Calculated properties

Compound	Case	Theory	Remark	Hf 4f7/2 binding energy (referenced to the vacuum level of the adsorbate-free surface, calibrated to one measured line) [eV]
hydroxylated monoclinic HfO2(-111), with 2.3 terminal OH and 2.3 bridging OH per nm²	Hf atom (in C8H18HfO2; bonded to 2 O, and to 3 O of the surface) of the adsorbed product of the step O-H* + O-Hf(OtBu)3* → (O)2Hf(OtBu)2* + tBuOH (earlier: Hf(OtBu)4 binds at O-H and loses OtBu as tBuOH), coverage 0.76 per nm²	r²SCAN ΔSCF on r²SCAN+rVV10 geometries	its lab check passed, but had no case like this; its calibration, in a metal, may not carry over; the product may have lower forms; less sure for a transition metal in a compound	21.00